HSE06 gives the Lu_Hf-W_Hf complex in monoclinic hafnium oxide (space group P21/c) (charge -1, spin 1, about C1 symmetry, nucleus: Hf with 7 O at 2.05 to 2.25 Å, 3.41 Å from the atom with the most spin) a spin-up minus spin-down electron count in the atom's Voronoi cell of 0.004 electrons and an integrated d spin density inside the atomic PAW sphere of 0.003 electrons.